α-cristobalite SiO2
functional: DFT-LDA
remark: doubtful: it includes the strain energy of another functional's geometry
energy per atom referenced to the C2221 structure: -1.79 meV atom⁻¹